First-principles data

Compound & Space group & Case & Theory & Remark & Result \\
\hline
(2×1) Ge(100) dimer surface with OH–dimer–H units, OH consistently on the same side of the row & - & recoil ejection of H from the surface, hydrogen at a depth of 0.66 Å from the slab's highest atom, attached through 1 H–Ge bond, recoiling perpendicularly outward, 0 K, 1.28 nm² cell & PBEsol on r²SCAN geometries & the same calculation in r2SCAN missed its lab check on differences between elements' cohesive energies & frozen-atom removal energy (to take neutral H far away with every atom frozen) 3.14 eV \\
a single Mn adatom on bare InP(110) & - & - & DFT (PBEsol) & the same calculation in r2SCAN+rVV10 missed its lab check on metal adatoms; the adatom is metastable, as it's lower once it enters or rearranges the surface & adsorption energy from the free atom (negative if bound) -2.792 eV \\
amorphous indium gallium zinc oxide with an atomic ratio of In:Ga:Zn = 4:2:3 & - & Zn atom (neighbours O at 1.90, 2.07 and 2.08 Å; H at 1.57 Å; nearest metal In at 3.07 Å; 1.57 Å from the defect) at an O vacancy holding one H (charge -1; as H on metal; the missing O was bonded to 3 In and 1 Zn; nearest metals In at 2.0 Å, In at 2.0 Å, Zn at 2.3 Å, In at 2.7 Å and Zn at 3.2 Å) & LAK ΔSCF on r²SCAN geometries & not checked against measurements; a learned potential made the glass; it may ionize in a larger cell; metals trap two of the electrons, and in HSE06 such forms are almost never as stable as charge +1; without the cell's charged background, about 0.2 eV higher per unit of positive charge & core-level Zn 2p binding-energy shift (relative to its element's mean in the defect-free film) -0.18 eV \\
clean (110) surface of GaP & - & reaction NH3(g) → NH2* + H* (dissociative adsorption; NH2 goes to the Ga atom and H to the P atom) at two bonded surface atoms (bare Ga and bare P), periodic cell with a 1.25 nm² cross section & transition-state theory on r²SCAN+rVV10 & this method missed its lab check on barriers & log10 of the rate of crossing the barrier in s⁻¹ (from the gas at 1 Torr, per free site, 400 °C) -1.0; log10 of the rate of crossing the barrier in s⁻¹ (from the gas at 1 Torr, per free site, 550 °C) -0.4; log10 of the rate of crossing the barrier in s⁻¹ (from the gas at 1 Torr, per free site, 700 °C) 0.1; log10 of the rate constant of crossing the barrier in s⁻¹ (from the adsorbed state, 400 °C) -0.7; log10 of the rate constant of crossing the barrier in s⁻¹ (from the adsorbed state, 550 °C) 1.8; log10 of the rate constant of crossing the barrier in s⁻¹ (from the adsorbed state, 700 °C) 3.6 \\
the reaction Ru(EtCp)2* → Ru(cyclo[C(CH2CH3)CCHCHCH])(EtCp)* + H* on Ru(10-15) precovered with 5.9 O per nm² & - & 1.69 nm² cell & r²SCAN+rVV10//rev-vdW-DF2 & the same calculation in rev-vdW-DF2 missed its lab check on clean surfaces' barriers; the layer rearranges into a higher form than its reference, and a lower one may exist; an adsorbate's ring lies on the surface, and has nearly left its metal; an adsorbed state may be short-lived; the search may have missed a lower arrangement of the layer & activation barrier from the adsorbed reactant 0.83 eV \\
one H substituting for O in amorphous In-Ga-Mg oxide (In:Ga:Mg = 1:1:1) & - & per-site values, averaged & HSE06 hybrid DFT & a learned potential made the glass; not checked against measurements & lowest single-hop barrier (charge +1, from H on metal to a hydroxyl) 1.12 eV; lowest single-hop barrier (charge +1, H moves among the metals) 1.71 eV \\
amorphous InGaO_x (In/Ga = 1/2) & - & O atom (neighbours In at 2.12 Å (which has 5 O), In at 2.12 Å (6 O), Ga at 2.13 Å (5 O), In at 2.20 Å (6 O)), defect-free, melt-quenched sample 5, broadened by 1 eV, energy scale aligned to the experimental peak of ZnO & LAK with a full core hole on r²SCAN geometries & not checked against measurements; a learned potential made the glass & peak cross-section of the O K-edge absorption (1st of 4 peaks) 0.84 Mb; peak cross-section of the O K-edge absorption (2nd of 4 peaks) 0.71 Mb; peak cross-section of the O K-edge absorption (3rd of 4 peaks) 0.69 Mb; peak cross-section of the O K-edge absorption (4th of 4 peaks) 0.81 Mb \\
luzonite Ga3AlAs4 & P-43m & Ca on Ga's site, an ordered alloy, with the pure elements as reservoirs & r²SCAN with HSE06 band edges & not checked against measurements & formation energy with Fermi level in mid gap 0.16 eV; most stable charge with Fermi level in mid gap -1 e \\
α-Al2O3 & R-3c & Ga on Al's site next to N on O's site, charge 0, spin 1/2, about C1 symmetry, nucleus: N with 1 Ga at 1.89 Å and 3 Al at 1.89 to 2.03 Å, part of the defect and with the most spin & DD-PBE0 on HSE06 geometries & - & isotropic ¹⁴N hyperfine coupling a 22.1 MHz; axial ¹⁴N hyperfine coupling b (A∥ = a + 2b) 38.9 MHz; quadrupole coupling eQVzz/h of ¹⁴N 5.98 MHz; net spin on the atom (in its Voronoi cell) 0.828 electrons \\
PH$_2$ + rearranged NiPr$_2$⁺ + 2e⁻ channel in the electron ionization of gas-phase PH$_2$(NiPr$_2$) & - & - & B2GP-PLYP-D3(BJ)//ωB97X-D3(BJ) & not checked against measurements & thermochemical threshold energy at 0 K 7.28 eV \\
HfZrO4 & Pc & Ga on Hf's site next to N on O's site, polar orthorhombic phase, Hf and Zr in alternate (001) planes, charge +2, on the O site with 2 Hf at 2.12 to 2.24 Å and 2 Zr at 2.15 to 2.26 Å & r2SCAN meta-GGA & such values missed their lab check, which had only other elements & initial-state Zr 3d binding-energy shift from the perfect crystal (one atom 2.9 Å from the defect's centre) 0.28 eV; initial-state Hf 4f binding-energy shift from the perfect crystal (one atom 3.1 Å from the defect's centre) 0.20 eV; initial-state Zr 3d binding-energy shift from the perfect crystal (one atom 3.3 Å from the defect's centre) 0.10 eV; initial-state Zr 3d binding-energy shift from the perfect crystal (one atom 3.6 Å from the defect's centre) 0.33 eV; initial-state Zr 3d binding-energy shift from the perfect crystal (one atom 3.7 Å from the defect's centre) 0.69 eV; initial-state Zr 3d binding-energy shift from the perfect crystal (one atom 5.5 Å from the defect's centre) 0.53 eV \\
monoclinic ZrO$_2$ & - & F interstitial defect paired with Ga at the Zr position, charge -1, spin 1/2, about C1 symmetry, nucleus: O with 1 O at 2.07 Å and 3 Zr at 2.09 to 2.17 Å, 2.07 Å from the atom with the most spin & r²SCAN on HSE06 geometries & this charge is never the stable one; in a test radical the isotropic part was over 25% off the all-electron value & isotropic ¹⁷O hyperfine coupling a -68.6 MHz; axial ¹⁷O hyperfine coupling b (A∥ = a + 2b) -59.0 MHz \\